Simulation summary

O vacancy with added S near the interface of HfO2/SiO2 on Si0.75Ge0.25(001) strained to Si, in amorphous SiO2, 0.1 Å from interface 1, where SiO2 meets the top (001) surface of Si0.75Ge0.25 by hybrid DFT (HSE06) (remark: one site in one model; the defect moves or rebonds away from this site) → net spin moment, q = +2 0.00 Bohr magnetons, length of the shortest bond formed by the S atom, with Si, charge state +2 2.051 Å, atomic charge of S in the intrinsic atomic orbital basis, charge state +2 -0.37 e
Si (Fd-3m), bismuth replacing silicon at the Shockley partial of 90° character, Burgers vector 1/6⟨112⟩, line along ⟨110⟩, glide plane (111), core structure: glide set, with the single-period reconstruction, one defect per 15.4 Å of line by DFT (r2SCAN) (remark: this method missed its lab check) → E_b to the dislocation (q = +1, E_b > 0 attractive) 0.48 eV
α-cristobalite SiO2(101) with 4.9 single silanols per nm², C atom (in C6H16NSi; bonded to 3 H and Si; one of 2 alike) of the adsorbed product of the step O-H* + SiMe3(NEt2) → O-SiMe2(NEt2)* + CH4, coverage 0.61 per nm² by r²SCAN ΔSCF on r²SCAN+rVV10 geometries (remark: not checked against measurements; the product may have lower forms) → core-level C 1s binding-energy shift (relative to C bonded to 3 H and Si in gaseous SiMe3(NEt2)) 0.36 eV
clean amorphous HfO2 after addition of HBr at 5.0 nm⁻², recoil ejection of H2O from the surface, single trajectory, recoil energy 4.162 eV, whole H2O group kicked along the outward surface normal, 1 O–Hf bond to the surface, group's O atom 3.60 Å below the topmost atom, 1.19 nm² cell, 0 K by r²SCAN molecular dynamics (remark: may be off, as the trajectory didn't conserve energy well; a learned potential made the glass) → potential energy change at 8.03 fs 0.46 eV, potential energy change at 17.26 fs 1.56 eV, potential energy change at 28.34 fs 2.08 eV, potential energy change at 46.98 fs 2.23 eV, potential energy change at 93.32 fs 2.57 eV, potential energy change at 120.32 fs 2.27 eV